formula & space group & functional & remark & result & measured \\
\hline
chalcopyrite LiInTe2 & I-42d & r²SCAN+rVV10 & - & theoretical smallest direct gap 1.870 eV & band gap 1.46 eV (chalcopyrite) \\
Al₈P₃As₄Sb & No. 6 & r²SCAN+D3(BJ)-ATM & doubtful: it includes the strain energy of another functional's geometry & formation energy -0.6 eV per atom & - \\
SrCaNCl & No. 160 & BLYP+D3(BJ) & - & theoretical band gap 2.2 eV & - \\
Hf₃Nb₃Au₂ & No. 155 & PET-OMAD-S (machine-learned potential) & - & volume 18 Å³ per atom & - \\